VO(SeO3) (P21/c) by r2SCAN+U → C44 93.6 GPa, C55 28.0 GPa, C66 19.6 GPa, C15 -1.5 GPa, C25 -15.5 GPa, C35 -35.7 GPa
K3Pr2HoTe6 (C2/m) by r2SCAN+rVV10 → NN Ho–Te separation 3.09 Å, NN Pr–Te separation 3.20 Å, NN K–Te separation 3.47 Å
V3Mn8Al (P3m1) by DFT-r2SCAN → ħω_p 1.96 eV, RMS Fermi velocity 1.55 ×10⁵ m/s, resistivity–mean free path product (ρλ) 26.5 ×10⁻¹⁶ Ω m², minimum plasma frequency 1.34 eV, maximum plasma frequency 2.20 eV, electrical resistivity times electron mean free path (ρ·λ) for transport along the best axis 22.2 ×10⁻¹⁶ Ω m²
LaCu₄Ag₈ (I4/mmm, tetragonal) by DFT-r2SCAN → average La Bader charge 1.63 e, average Cu Bader charge -0.01 e, average Ag Bader charge -0.20 e
K₃SmAc₂S₆ (C2/m, monoclinic) by r2SCAN+rVV10 → average K Bader charge 0.81 e, average Sm Bader charge 1.97 e, average Ac Bader charge 2.05 e, average S Bader charge -1.42 e
LaScTe₂ (R3̄m, rhombohedral) by r2SCAN+rVV10 → La 5d PDOS per atom integrated over occupied states 2.3, La 4f PDOS per atom integrated over occupied states 0.2, DOS-weighted average of E − E_F over occupied La 4f states -1.96 eV, Sc 3d PDOS per atom integrated over occupied states 1.9, DOS-weighted average of E − E_F over occupied Sc 3d states -2.75 eV, Te 5s PDOS per atom integrated over occupied states 1.6
LaY₃ (R3̄m, rhombohedral) by DFT-r2SCAN → resistivity–mean free path product along the worst axis 41.1 ×10⁻¹⁶ Ω m²
AgSb2Te4 (R-3m) by r2SCAN+rVV10 → NN Ag–Te separation 2.94 Å, NN Sb–Te separation 3.00 Å